Computed values

ferroelectric Pca2_1 Hf<sub>0.5</sub>Zr<sub>0.5</sub>O<sub>2</sub>(111) film sandwiched between Ru(0001) electrodes under short-circuit conditions, 6 cation planes thick, ordered alloy, hcp Ru strained to fit the film, abrupt single-domain model, polarization counted from cubic fluorite, with Al in place of all the outermost cations and 1/2 O removed for each outermost cation at its top interface, polarized toward the top interface by LDA on r2SCAN+rVV10 geometries (remark: not checked against measurements) -> shift of the top interface's electron barrier from the stoichiometric interface's -0.20 eV